{"formula": "α-cristobalite SiO2(101) at a single-silanol coverage of 4.9 groups/nm²", "case": "etch step (*O)SnF3 + HF(g) + H2O(g) → *OH + H2O(g) + SnF4(g) (HF breaking the last Sn-O back bond, with H2O as the proton's relay; once the site has reacted with 2 HF; Sn in place of the reacting Si atom; the site also has a dative bond to *OH), cell area 1.63 nm²", "xc": "HSE06-D3(BJ)//r2SCAN+rVV10 with a ωB97M-V cluster correction", "remark": "not checked against measurements; other bonds change too", "reaction energy (from the separated reactants to the separated products) [eV]": 1.22, "reaction energy (from the separated reactants to the adsorbed products, before desorption) [eV]": -0.96}
{"formula": "germanium (100)-(2×1) with a single hydrogen on each dimer atom", "case": "etch step (*Ge)2(*GeH)GeH + N2O(g) → (*Ge)(*GeH)GeH-O-*Ge + N2(g) (N2O inserting O into the Ge-Ge back bond), 1.28 nm² supercell", "xc": "HSE06-D3(BJ)//r2SCAN+rVV10", "remark": "not checked against measurements; other bonds change too", "reaction energy (from the separated reactants to the separated products) [eV]": -2.46, "reaction energy (from the separated reactants to the adsorbed products, before desorption) [eV]": -2.60, "desorption energy of the gaseous product [eV]": 0.15}
{"formula": "Si0.5Ge0.5(100)(2×1) at 1 ML H coverage (one H on each dimer atom)", "case": "reaction Si-H* + GeH4 → Si-GeH3* + H2, surface cell area 1.22 nm²", "xc": "r2SCAN+rVV10", "remark": "not checked against measurements; one random arrangement of the alloy; other bonds change too", "reaction energy (from the separated reactants to the adsorbed products) [eV]": -0.33, "reaction energy (from the separated reactants to the separated products) [eV]": -0.30, "desorption energy of the gaseous product [eV]": 0.02}
{"formula": "reaction Al(N(CH3)2)Cl2* → AlCl2* + N(CH3)2* on Al-terminated θ-CuAl2(001)", "xc": "rev-vdW-DF2", "remark": "this method puts whole depositions too far uphill", "reaction energy (each species adsorbed separately) [eV]": 0.53}
{"formula": "the reaction CH3CH2CH3* → CH3CH2CH2* + H* on Ru/Si-terminated CsCl-type RuSi(110)", "xc": "rev-vdW-DF2", "remark": "not checked against measurements", "reaction energy (each species adsorbed separately) [eV]": 0.55}
{"formula": "AlN(0001) with three NH2 and one NH3 per four surface Al atoms", "case": "reaction N-H* + MoCp2H2 → N-MoH2(C5H5)* + CpH (MoCp2H2 = bis(cyclopentadienyl)dihydridomolybdenum), surface cell area 1.00 nm²", "xc": "optB88-vdW//r2SCAN+rVV10", "remark": "not checked against measurements; other bonds change too; the gaseous product is hardly bound there; the polar slab has an unscreened field", "reaction energy (from the separated reactants to the adsorbed products) [eV]": 1.53}
{"formula": "HBr_ads + O_ads -> OH_ads + Br_ads on t-MoSi2(112) (Si-terminated)", "xc": "RPBE//rev-vdW-DF2", "remark": "not checked against measurements", "reaction energy (each species adsorbed separately) [eV]": -1.95}
{"formula": "CH3CH2CH2CH2(a) → CH3CH2CH2CH(a) + H(a) on the Al-terminated (100) face of RuAl", "xc": "optB88-vdW//rev-vdW-DF2", "remark": "not checked against measurements", "reaction energy (each species adsorbed separately) [eV]": 0.75}
{"formula": "the reaction cyclo[CH(SiCl3)CHCHCHCH]* → cyclo[CH(SiCl2)CHCHCHCH]* + Cl* on Si-terminated TiSi(210) (axes b < c < a)", "xc": "r2SCAN+rVV10//rev-vdW-DF2", "remark": "not checked against measurements", "reaction energy (each species adsorbed separately) [eV]": -1.49}
{"formula": "Al(CH2CHCH2)I2(ads) → AlI2(ads) + CH2CHCH2(ads) on mixed-terminated (Al/Co) CoAl(110)", "xc": "r2SCAN+rVV10//rev-vdW-DF2", "remark": "this method puts whole depositions too far uphill; an adsorbate has partly split; close to its periodic image, so may depend on the cell's size; a bond is so stretched that an adsorbate may be little more than its pieces; the slab's lower magnetic state isn't used", "reaction energy (each species adsorbed separately) [eV]": -0.44}
{"formula": "CH2CHC_ad → CHCHC_ad + H_ad on δ-Ni2Si (100) (Ni-terminated, axes b < a < c)", "xc": "rev-vdW-DF2", "remark": "not checked against measurements", "reaction energy (each species adsorbed separately) [eV]": 0.07}
{"formula": "dissociation of adsorbed CH3CH(CH3)OH into adsorbed CH3CH(CH2)OH and H on W(110)", "xc": "RPBE//rev-vdW-DF2", "remark": "not checked against measurements", "reaction energy (each species adsorbed separately) [eV]": -0.25}
{"formula": "otherwise hydrogen-covered 4H-SiC(11-20)", "case": "reaction SiH3* → SiH2* + H* (decomposition of an adsorbed fragment; the group's H moves to a surface C atom that is bonded to its site) at two bonded surface atoms (Si-SiH3 and bare C), 1.07 nm² supercell", "xc": "ωB97M-V//r2SCAN+rVV10 with a CCSD(T) cluster correction", "remark": "not checked against measurements", "reaction energy [eV]": -0.66}
{"formula": "reaction Ir(EtCp)(chd)* + O* → Ir(cyclo[C(CHCH3)CHCHCHCH])(chd)* + OH* on Ir(111)", "case": "chd: 1,3-cyclohexadiene", "xc": "r2SCAN+rVV10//rev-vdW-DF2", "remark": "this method puts whole depositions too far uphill", "reaction energy (each species adsorbed separately) [eV]": -3.04}
{"formula": "hydroxylated ZrO2(-111) in the monoclinic phase, with 4.5 bridging OH/nm²", "case": "reaction C3H9OSi* + H2 → C3H10OSi + H* at a full inhibitor layer of (dimethylamino)trimethylsilane (bound by SiMe3(NMe2) + H* → SiC3H9* + C2H7N; 3.0 per nm²), surface cell area 1.33 nm²", "xc": "r2SCAN+rVV10", "remark": "this method missed its lab check on layers' densities and losses", "reaction energy (from the separated reactants to the adsorbed products) [eV]": 0.99, "reaction energy (from the separated reactants to the separated products) [eV]": 2.08, "desorption energy of the gaseous product [eV]": 1.09}
{"formula": "reaction Al(CH3CH(CH2)CH3)(Cp)* → Al(CH3CH(CH2)CH3)* + (Cp)* on Al-terminated Al3Ti(110)", "xc": "rev-vdW-DF2", "remark": "this method puts whole depositions too far uphill", "reaction energy (each species adsorbed separately) [eV]": -0.04}
{"formula": "Si(100)-(2×1), with one H on each dimer atom", "case": "etch step (*Si)2(*SiH)SnH + F2(g) → (*Si)(*SiH)SnHF + *SiF (F2 breaking the Sn-Si back bond; Sn in place of the reacting Si atom), 1.18 nm² cell", "xc": "RPBE//r2SCAN+rVV10", "remark": "not checked against measurements", "reaction energy (from the separated reactants to the product) [eV]": -5.38}
{"formula": "CH3C(CH)N* + O* → CH2C(CH)N* + OH* step on the (111) surface of Mo", "xc": "rev-vdW-DF2", "remark": "not checked against measurements", "reaction energy (each species adsorbed separately) [eV]": 0.75}
{"formula": "elementary step CH3CH(CH2)CH3* → CH3CH(CH)CH3* + H* at the Al/Ni-terminated (110) surface of NiAl", "xc": "r2SCAN+rVV10//rev-vdW-DF2", "remark": "not checked against measurements", "reaction energy (each species adsorbed separately) [eV]": 0.16}
{"formula": "Ga2O3 (amorphous)", "case": "reaction Ga-O + H2O → Ga-OH + H-O of one molecule with one Ga-O bond, one bond chosen as representative, 1.84 Å long, coordination 5 O at the attacked Ga and 3 Ga at the leaving O, angles to the bond at that O 99° and 129°", "xc": "PBE0-D3(BJ) on r2SCAN+rVV10 geometries", "remark": "the same calculation in r2SCAN+rVV10 missed its lab check on reaction energies; a learned potential made the glass; other bonds change too; the search is unsure in glasses with a metal; the attacked bond doesn't fully break", "reaction energy (from the free gas and the empty glass, negative if favourable) [eV]": -0.25}
{"formula": "reaction of adsorbed Ti(CH3)Br3 with adsorbed H to give adsorbed TiBr3 and adsorbed CH4 on Al-terminated γ-TiAl(110)", "xc": "r2SCAN+rVV10//rev-vdW-DF2", "remark": "this method puts whole depositions too far uphill; the energy of spin polarization is rev-vdW-DF2's; the slab's lower magnetic state isn't used", "reaction energy (each species adsorbed separately) [eV]": 0.32}
{"formula": "transfer of one H atom from adsorbed cyclo[CH2CHCHCHCHCH] to the Ru(10-11) surface to leave adsorbed C6H6", "xc": "rev-vdW-DF2", "remark": "not checked against measurements", "reaction energy (each species adsorbed separately) [eV]": -0.80}
{"formula": "BPSG oxide with atomic ratios B/Si = 3/14 and P/Si = 2/14 (simulation cell Si28B6P4O75)", "case": "reaction Si-O + HF → Si-F + H-O of one molecule with one Si-O bond, for one 1.63 Å Si–O bond chosen for its low-energy transition state, attacked Si coordinated by 4 O, leaving O by 2 Si, Si–O–Si angle 126°", "xc": "rev-vdW-DF2 on r2SCAN+rVV10 geometries", "remark": "the same calculation in r2SCAN+rVV10 missed its lab check on reaction energies; the glass is a bond-switching model", "reaction energy (from the free gas and the empty glass, negative if favourable) [eV]": -0.23}
{"formula": "Si36O75H6 model of amorphous SiO2 with a 1:6 OH-to-Si ratio", "case": "reaction Si-OH + H2O → Si-OH + H2O of one molecule with one Si-OH bond, one site selected for low TS energy, d(Si–O) = 1.61 Å, ∠Si–O–H = 120°, attacked Si with 4 O neighbors, leaving O with 1 H and 1 Si", "xc": "r2SCAN+rVV10", "remark": "this method missed its lab check on reaction energies; the glass is a bond-switching model; an exchange, so it measures only a rearrangement of the glass", "reaction energy (from the free gas and the empty glass, with the by-product removed to the gas, negative if favourable) [eV]": 0.00}
{"formula": "LaF3(0001) facet", "case": "ligand transfer F* + Hacac → acac* + HF, which hands acac to a top La atom (originally bonded to 9 F), 1.33 nm² supercell", "xc": "rev-vdW-DF2//r2SCAN+rVV10", "remark": "not checked against measurements; other bonds change too", "reaction energy (from the separated reactants to the adsorbed products, before desorption) [eV]": -0.36}
{"formula": "bare germanium (001) wafer surface, 2×1 reconstructed", "case": "reaction 2 Sb (top layer) → Sb2(g) + a dimer vacancy (desorption of a group V dimer) at the two atoms of one dimer (bare Sb and bare Sb), 2.56 nm² supercell", "xc": "rev-vdW-DF2//r2SCAN+rVV10", "remark": "not checked against measurements", "reaction energy (to the separated products) [eV]": 4.27}
{"formula": "amorphous HfO2 with 6.7 OH per nm²", "case": "reaction TiCl4 → TiCl3* + Cl*, 1.19 nm² cell", "xc": "r2SCAN+rVV10", "remark": "not checked against measurements; one patch of a glass that a learned potential made; other bonds change too", "reaction energy (from the separated reactants to the adsorbed products) [eV]": -1.83}
{"formula": "F-covered Al(111) (0.9 F atoms per nm² on the terrace)", "case": "etch step *AlF + *F → AlF2(g) (the Al is an adatom, and takes F from the terrace), 1.10 nm² supercell", "xc": "r2SCAN+rVV10", "remark": "not checked against measurements; the initial surface has a lower form; the open-shell product is less sure", "reaction energy (to the separated products) [eV]": 1.56}
{"formula": "reaction NH3* + Cl* → NH2* + HCl* on Si-terminated TaSi2(10-12)", "xc": "rev-vdW-DF2", "remark": "not checked against measurements", "reaction energy (each species adsorbed separately) [eV]": 0.76}
{"formula": "reaction MoF6* + SiI3* → MoF5* + SiFI3* on the Si-terminated Mo3Si(110) surface", "xc": "rev-vdW-DF2", "remark": "this method puts whole depositions too far uphill", "reaction energy (each species adsorbed separately) [eV]": -1.28}
{"formula": "the reaction SiH3F* → SiH2F* + H* on Si-terminated Mo5Si3(110)", "xc": "rev-vdW-DF2", "remark": "not checked against measurements", "reaction energy (each species adsorbed separately) [eV]": -0.70}
{"formula": "amorphous Al2O3 with 7.2 OH per nm²", "case": "reaction OH* + OctPO3H2 → C8H18O3P* + H2O (OctPO3H2 = octylphosphonic acid), 2.22 nm² cell", "xc": "rev-vdW-DF2//r2SCAN+rVV10", "remark": "not checked against measurements; one patch of a glass that a learned potential made; the path is probably at a poor site; the slab has a lower form", "reaction energy (from the separated reactants to the separated products, with the surface annealed) [eV]": -1.17}